Computed values

RP-phase Sr5Ti4O13 with 1 Ca_Sr per 2 f.u., P1 crystal, free of mechanical stress
functional: r2SCAN+rVV10
remark: not checked against measurements
largest oxygen shift from the ideal position: 0.27 angstrom

perovskite SrZrO3 with 2 La substituting for Sr and 1 Sr vacancy per 8 formula units, lowest in energy of the configurations tested, no applied stress, space group Pm
functional: r2SCAN+rVV10
remark: not checked against measurements
largest oxygen shift from the ideal position: 0.58 angstrom

Ruddlesden-Popper Sr5Ti4O13 with 4 Pb for Sr in 2 formula units, lowest arrangement found, stress-free, space group P-1
functional: r2SCAN+rVV10
remark: not checked against measurements
largest oxygen shift from the ideal position: 0.65 angstrom

perovskite SrHfO3 with 2 Nd for Sr and 1 Sr vacancy in 8 formula units, lowest arrangement found, stress-free, space group Pm
functional: r2SCAN+rVV10
remark: not checked against measurements
largest oxygen shift from the ideal position: 0.55 angstrom

perovskite-phase BaZrO3 with In occupying 1 of the Zr sites and F occupying 1 of the O sites in 8 formula units, lowest in energy of the configurations tested, no applied stress, space group Pm
functional: r2SCAN+rVV10
remark: not checked against measurements; its symmetry isn't settled
largest oxygen shift from the ideal position: 0.23 angstrom
largest fluorine shift from the ideal position: 0.19 angstrom